Computed values

According to r²SCAN, Ba38O39 in I4/m has a G of 30 GPa and a Young's modulus (Y) of 79 GPa.
According to r²SCAN, LaBiGeO6 in P312 has a G of 55 GPa and a Young's modulus (Y) of 146 GPa.